[HSE06 on r2SCAN geometries] heavily Ga-doped 4H-SiC (P6_3mc) with 6.25% substitution on the C sublattice (3.0×10²¹ cm⁻³), ordered array of neutral impurities on hexagonal (h) sites, 4 nearest-neighbor Si, pure host's r2SCAN lattice, local symmetry 3m, spin-orbit coupling neglected (remark: not checked against measurements; another form is close in energy, and other methods may prefer it; the valence band edge is ill-defined): theoretical mean energy of the second-lowest minority-spin Ga p level in the gap (above the valence band edge) = 0.970 eV, theoretical bottom of the second-lowest minority-spin Ga p level in the gap (above the valence band edge) = 0.830 eV, theoretical top of the second-lowest minority-spin Ga p level in the gap (above the valence band edge) = 1.15 eV, filling of the second-lowest minority-spin Ga p level in the gap = 100 %, share on Ga of the second-lowest minority-spin Ga p level in the gap = 36 %